Simulation summary

Lu2O12V2Y3 in C2/m
functional: PBE+U
largest spin moment on one atom: 0.560 μB

LiMg in P-6m2, (10-10) biaxial strain, ε_∥ = +1.5%, ε_⊥ = 0
functional: CHGNet 0.3.0 (machine-learned potential)
remark: without LO-TO splitting
highest zone-center phonon frequency: 252 cm⁻¹

KOTeTi in Pmm2, +1% (010) biaxial strain
functional: DFT (PBE)
density of states within about 0.2 eV of the Fermi level: 0.564 states/eV per atom
mean Fermi velocity: 1.827 10⁵ m/s
spin polarisation near the Fermi level: 81.81 %
largest spin moment on one atom: 0.895 μB
energy relative to the unstrained cell: 1.132 meV/atom
mean in-plane stress, positive in tension: 0.673 GPa

Li2O6SbTa in P4/m
functional: SevenNet-l3i5 (machine-learned potential)
lowest optical phonon at the zone centre (negative if imaginary): -191.4 cm⁻¹

TaNb3VN5 in Cm, -3.6% biaxial strain in the (001) plane
functional: PET-OMat-S (machine-learned potential)
volume: 10.1 Å³ per atom

ordered In0.5Al1.5O3 in R3, +0.8% (0001) biaxial strain
functional: DFT (PBE)
remark: doubtful
hole mass (harmonic mean over directions): 3.617 m_e

MgCNi3 in Pm-3m, at 6 GPa
functional: r2SCAN meta-GGA
volume: 10.5 Å³ per atom

Cd3MgS6Zn2 in P3m1
functional: DFT (PBE)
formation energy: -0.80 eV per atom

CLi4O6V in C2
functional: MACE-MPA-0 (machine-learned potential)
volume: 10.3 Å³ per atom

Ge5Si in P21
functional: PET-MAD-S 1.6 (machine-learned potential)
shear modulus (Hill average): 45.32 GPa
Young's modulus (Hill average): 108.7 GPa
Poisson's ratio (Hill average): 0.199
Vickers hardness (empirical estimate): 6.843 GPa
longitudinal speed of sound in a polycrystal: 4.761 km/s
transverse speed of sound in a polycrystal: 2.919 km/s

Mo4SSeTe6 in Pm, -1% axial strain in the [010] direction
functional: PBE+D3(BJ)
mean electron effective mass: 0.51 electron masses

GaGe2V in R3m, at the lattice parameters of InVGe2
functional: DFT (PBEsol)
calculated band gap: 0.00 eV